[PBEsol on r2SCAN+rVV10 geometries] orthorhombic (Pca2_1) Hf0.5Zr0.5O2(001) ferroelectric capacitor with Mo(110) electrodes at zero bias, 8 cation planes thick, ordered alloy, bcc Mo strained to fit the film, abrupt single-domain model, polarization counted from cubic fluorite, with 1/2 O added for each outermost cation at its top interface, at the bottom electrode (remark: the same calculation in r2SCAN+rVV10 missed its lab check; includes any change in the interface's bonding): electron barrier with polarization pointing away from the electrode minus that with it pointing toward the electrode = 0.19 eV